First-principles data

compound & space group & system & theory & remark & result \\
\hline
4H-SiC & P63mc & F on C's site next to interstitial F, 4H polytype, charge +1, spin 1/2, on the quasi-cubic site of C, about C1 symmetry & PBEsol on HSE06 geometries & probably depends on the cell's size & integrated spin density summed over all C sites 0.24 electrons; integrated spin density summed over all F sites 0.06 electrons; integrated spin density summed over all Si sites 0.70 electrons \\
α-quartz SiO2 & P3221 & C on O's site next to Mg on Si's site, charge -1, spin 1/2, about C1 symmetry & r2SCAN on HSE06 geometries & - & integrated spin density summed over all C sites 0.75 electrons; integrated spin density summed over all Mg sites 0.00 electrons; integrated spin density summed over all O sites 0.18 electrons; integrated spin density summed over all Si sites 0.07 electrons \\